First-principles data

Compound; Space group; System; Functional; Result
TiMo3Se6Te2; Imm2, #44; P at the Se position (next to 3 Mo), 1 out of 12; rVV10; density of states N(E) averaged over approximately EF ± 0.4 eV 0.535 states/eV per atom
CrAl8; I4/mmm; (001) surface, 3.9 Å film; HSE06; maximum local spin moment 3.981 μB
Ba2AuSb; -; (110) surface slab, thickness: approx. 12 Å, indexing: ordered cell; MS0; electron affinity 2.4 eV
BaSrSi; F-43m, #216; -; r²SCAN; "calculated largest Eg near the Fermi energy 0.358 eV; calculated energy separation between the highest filled and lowest empty states 0.358 eV"